Formula & Case & Theory & Remark & log10 of the ratio of the uptake rate on Mo(110) to that on SiO$_2$ at 250 °C & log10 of the ratio of the uptake rate on Mo(110) to that on SiO$_2$ at 400 °C \\
\hline
clean Mo(110) surface versus an a-SiO$_2$ surface with 4.1 OH groups per nm² & initial uptake of MoCl5 after the inhibitor benzotriazole (100 Pa; a layer with a one-molecule gap in each cell wherever it stays), at 10 Pa precursor & transition-state theory on rev-vdW-DF2//r2SCAN+rVV10 (no better than guessing on published processes) & this method missed its lab check on sticking probabilities; first steps on ideal surfaces, not a film's selectivity; one patch of a glass that a learned potential made; the slab has a lower form; this approach missed its lab check on selectivity; uptake on Mo(110) may be too high; uptake on SiO2 may be too low & 3.8 & 4.0 \\